Simulation summary

Task: estimate the r2SCAN+rVV10 result for the Ruddlesden-Popper phase Ca₂HfO₄ (stress σ = 0) (remark: not checked against measurements).
Answer: energy relative to 1 perovskite CaHfO3 + 1 rock-salt CaO 310.8 meV per formula unit